- Cu₂InAlTe₄ (I4̄): r²SCAN harmonic mean of the directional hole effective masses 0.227 m0
- lithium niobate-type MgTiO₃: r²SCAN harmonic mean of the directional hole effective masses 1.927 m0, Hill-averaged shear modulus GH 93.22 GPa, Young's modulus (Voigt–Reuss–Hill average) 238.5 GPa, single-crystal elastic constant C11 338.7 GPa, single-crystal elastic constant C12 131.8 GPa
- MgGaInSe₂Te₂ (C2): LMBJ (remark: doubtful) harmonic mean of the directional hole effective masses 0.381 m0
- BeZn₃S₄ (P4̄3m): GGA-PBEsol harmonic mean of the directional hole effective masses 0.455 m0, Hill-averaged shear modulus GH 40.09 GPa, Young's modulus (Voigt–Reuss–Hill average) 103.7 GPa, single-crystal elastic constant C11 117.9 GPa, single-crystal elastic constant C12 66.69 GPa
- Sn₂Pb₂S₃Se (Cm): r²SCAN (remark: doubtful) harmonic mean of the directional hole effective masses 0.230 m0
- NaSrScF₆ (P312): GGA-PBEsol (remark: doubtful) harmonic mean of the directional hole effective masses 7.069 m0
- PbB₂HfS₆ (R3̄): GGA-PBEsol harmonic mean of the directional hole effective masses 0.573 m0, Hill-averaged shear modulus GH 22.44 GPa, Young's modulus (Voigt–Reuss–Hill average) 59.71 GPa, single-crystal elastic constant C11 119.0 GPa, single-crystal elastic constant C12 52.38 GPa
- Mg₂Cd₂S₃Se (R3m): r²SCAN harmonic mean of the directional hole effective masses 0.488 m0